the hcp Ru(0001)/fcc Rh(111) interface (the lowest in energy of 3 small samples, listed from the bottom up, strained by up to 0.3%, close-packed rows parallel, with about 25% of the atoms exchanged at random between the two interfacial planes) was studied in PBEsol (remark: the same calculation in r2SCAN missed its lab check; the mixing is imposed, and needn't be stable), where its work of adhesion (between the lower Ru and the upper Rh, including the energy of unmixing) equals 5.52 J/m².

Within detailed balance with unit sticking on RPBE//rev-vdW-DF2, CH2NH adsorbed on the N-terminated (10-11) surface of ε-TaN (remark: the same calculation in rev-vdW-DF2 missed its lab check on binding energies) is found to have a log10 of the desorption rate constant in s⁻¹ (200 °C) of -7.4, a log10 of the desorption rate constant in s⁻¹ (300 °C) of -3.0 and a log10 of the desorption rate constant in s⁻¹ (400 °C) of 0.0.